{"compound": "amorphous In-Ga-Zn-O (In:Ga:Zn = 2:1:1)", "system": "O atom (bonded to 2 In, 1 Ga and 1 Zn; 2.68 Å from the defect) at interstitial H (charge -1; as H on metal; nearest metals Ga at 1.8 Å, In at 2.1 Å, Zn at 2.6 Å, Zn at 2.7 Å and In at 3.0 Å)", "method": "DFT (r2SCAN)", "remark": "not checked against measurements; a learned potential made the glass; usually not the lowest form at this charge; without the cell's charged background, about 0.2 eV higher per unit of positive charge; with the core hole its sign may differ", "initial-state chemical shift of the O 1s binding energy from its mean in the defect-free film [eV]": 0.27, "change in the atom's initial-state O 1s binding energy on introducing the defect [eV]": -0.15}
{"compound": "clean Cu(111)", "system": "reaction Ru(EtCp)2 → C14H17Ru* + H* (by C-H scission; Ru(EtCp)2 = bis(ethylcyclopentadienyl)ruthenium) at a full inhibitor layer of acetylacetone (enol) (bound by Hacac → C5H7O2* + ½ H2; 2.7 per nm²), 1.48 nm² cell", "method": "optB88-vdW//r2SCAN+rVV10", "remark": "not checked against measurements; an unconfirmed saddle; the inhibitors move aside, over an unknown barrier", "ETS relative to the separated reactants [eV]": 1.13, "barrier height measured from the adsorbed state [eV]": 2.02, "change in transition-state energy due to the inhibitor (inhibited − uninhibited, most favorable site on each) [eV]": 0.95}
{"compound": "gaseous CF3CF2CH3", "system": "name: 1,1,1,2,2-pentafluoropropane", "method": "ωB97X-D3(BJ)", "Hirshfeld charge of the CH3 group [e]": 0.07, "lowest Hirshfeld net atomic charge for carbon with no bonded hydrogen neighbour [e]": 0.10, "highest Hirshfeld net atomic charge on one carbon with no bonded hydrogen neighbours [e]": 0.19, "minimum Hirshfeld atomic charge q(F) [e]": -0.08, "most positive F net atomic charge by Hirshfeld partitioning [e]": -0.07}
{"compound": "N2 adsorbed on Si-terminated MnP-type RhSi(011) (axes b < a < c)", "method": "r2SCAN+rVV10//rev-vdW-DF2", "remark": "the same calculation in rev-vdW-DF2 missed its lab check on binding energies", "harmonic Gibbs free energy of adsorption at 10 Pa and 200 °C [eV]": 0.74, "harmonic Gibbs free energy of adsorption at 10 Pa and 300 °C [eV]": 0.91, "harmonic Gibbs free energy of adsorption at 10 Pa and 400 °C [eV]": 1.07}
{"compound": "overlayer of C6H6 on Al-terminated Al3Ti(110)", "system": "1.87 nm² cell", "method": "r2SCAN+rVV10//rev-vdW-DF2", "remark": "not checked against measurements; at best metastable in rev-vdW-DF2; a forced packing, past saturation; lies above a mixture of thinner and denser layers in rev-vdW-DF2", "average adsorption energy per adsorbate at a coverage of 3.7 nm⁻² (negative if bound) [eV]": 0.84}
{"compound": "4H-SiC", "system": "Si vacancy defect (VSi), on the quasi-cubic site of Si, net spin 2 μB at charge -2 and 1 μB at charge -3", "method": "HISS", "remark": "this method missed its lab check", "ε(3−/2−) − Ev [eV]": 3.06, "Ec − ε(3−/2−) [eV]": 0.62}
{"compound": "one Pb atom on free-standing pristine monolayer 1T-SnS2", "system": "where it lands", "method": "r2SCAN+rVV10", "remark": "this method missed its lab check", "absolute out-of-plane displacement from the sheet mid-plane [Å]": 3.22}
{"compound": "Ni3 Te2", "space_group": "P2_1/m, #11", "system": "r2SCAN structure, axes b < a < c", "method": "r2SCAN + Boltzmann transport with a constant mean free path", "remark": "not checked against measurements", "[ρ(B) − ρ(0)]/ρ(0) (orbital, B ⊥ J, mean of three axes, Bλ = 100 T nm) [%]": 2.4, "[ρ(B) − ρ(0)]/ρ(0) (orbital, B ⊥ J, mean of three axes, Bλ = 1000 T nm) [%]": 55, "longitudinal orbital MR ratio [ρ(B) − ρ(0)]/ρ(0) at Bℓ = 100 T nm, three-axis mean [%]": 1.3, "longitudinal orbital MR ratio [ρ(B) − ρ(0)]/ρ(0) at Bℓ = 1000 T nm, three-axis mean [%]": 27}